Computed values

Formula, Symmetry, Case, Theory, Remark, Result
MgCePd2P2, #164, -, DFT-r2SCAN, doubtful, c-axis length 7.025 Å
MgBeGe2P4, #82, -, DFT-PBEsol, -, Debye temperature from elastic constants 447.8 K
RbKH2S2O6, #1, +3% [001] uniaxial strain, DFT-HSE06, -, "calculated smallest direct gap 6.503 eV; strain energy per atom 0.476 meV per atom; uniaxial stress (+ tensile, − compressive) 0.527 GPa"
Ag3Sb2, #72, -, DFT-PBEsol, -, ΔHf 0.1 eV per atom
Hf5ZrSe3, #146, -, DFT-r2SCAN, -, B0 120 GPa
ScZnBi, #139, constrained to the TiZnBi lattice, DFT-PBEsol, -, calculated energy gap 0.0 eV
Nb5WCo4, #123, -0.75% [001] uniaxial strain, DFT-r2SCAN, -, average volume per atom 15 Å3/atom
La2Sc4Bi2S, Cm, -, HSE12s, -, calculated energy gap 0.0 eV
GaAl5P6, P31m, +1% uniaxial strain along [11-20], DFT-PBEsol, -, min. optical phonon freq. at Γ (imag. as negative) 92.21 1/cm; average high-frequency dielectric constant 8.743; n∞ (orientational average) 2.957
BeHgSnSe4, #82, -, DFT-PBEsol, -, Debye temperature from elastic constants 200.4 K
Ti3VC3, #63, -, MACE-MPA-0 (machine-learned potential), -, min. optical phonon freq. at Γ (imag. as negative) 152.0 1/cm
C10H18Br2N4S2Sn, #2, -, PET-OMat-S+D3(BJ) (machine-learned potential), without LO-TO splitting, maximum zone-center phonon frequency (no LO-TO splitting) 3266 1/cm
La3Ni2Ge2, #71, -, r2SCAN+rVV10, -, electronic density of states near the Fermi level (within about 0.2 eV) 0.764 states/eV per atom
C4H5NO4S, P-1, +2% biaxial strain in the (100) plane, rVV10, -, reciprocal of the direction-averaged inverse hole effective mass 4.463 m_0; strain energy per atom 0.314 meV per atom; mean in-plane normal stress in the tension-positive convention 0.261 GPa
γ-yttrium disilicate, #14, -, DFT-HSE06, -, calculated energy gap 6.7 eV
C4Cl3CoO4Sn, #146, -, HSE06+D3, -, calculated smallest direct gap 4.484 eV
AgAu2AsS4, Pmn21, -, MACE-MPA-0 (machine-learned potential), -, ΔHf 0.0 eV per atom
In2Al5P6As, #160, -, rMS-RPBEl, -, reciprocal of the direction-averaged inverse hole effective mass 0.420 m_0
BaCa2Zn11, #71, shear strain of +1.12% between the [001] and [100] directions, DFT-r2SCAN, -, mean nearest-neighbour (NN) spacing 2.705 Å; distance from zinc to the closest atom in its first coordination shell 2.562 Å; longest center-to-vertex distance in the Zn coordination polyhedron 3.138 Å
Sc3RhNi2Ge3, #38, shear strain of +6.75% between the [001] and [010] directions, MS-PBEl, -, electronic density of states near the Fermi level (within about 0.2 eV) 0.477 states/eV per atom
In2SbTe3, P-3m1, -, BEEF-vdW, doubtful: it includes the strain energy of another functional's geometry, ΔHf -0.2 eV per atom
KVS2O8, #12, -, LDA+U+SOC, -, largest on-site spin moment 1.867 μ_B; largest magnitude of the atomic orbital moment μL 0.131 μ_B
CoIn2TiO6, #146, -, DFT-PBEsol, -, ΔHf -1.9 eV per atom
La2CCl2, #164, -, PET-OMat-S+D3(BJ) (machine-learned potential), -, average volume per atom 26 Å3/atom